Calculated properties

With r2SCAN meta-GGA, we obtain for a neutral Te interstitial in Hg2Zn3Se2Te3 [Cm] (30-atom cell) a maximum host-atom displacement Δr$_{max}$ of 2.589 Å.

With r2SCAN meta-GGA, we obtain for a neutral Hf interstitial in MgHfPt2Bi2 [Fdd2] (24-atom cell) a maximum host-atom displacement Δr$_{max}$ of 0.238 Å.

With r2SCAN meta-GGA, we obtain for $\mathrm{Li_{i}}^{0}$ in LaGaOSe$_{2}$ [Pca2$_{1}$, orthorhombic] (40-site supercell) a maximum host-atom displacement Δr$_{max}$ of 0.411 Å.

Calculations on $\mathrm{Va_{C}}^{0}$ (site 1 of 5) in ZrTi$_{3}$CrC$_{5}$ [R3m, rhombohedral] (40-site supercell) with r2SCAN meta-GGA (remark: doubtful: the cells may differ in a second way, such as a distortion that only some of them made, so their differences needn't come from the stated change) yield a maximum host-atom displacement Δr$_{max}$ of 0.208 Å.